{"formula": "Al₂In₄Ba₃", "sg": "C2/m, monoclinic", "xc": "DFT (r2SCAN)", "ρλ product along the least favorable axis [×10⁻¹⁶ Ω m²]": 73.0}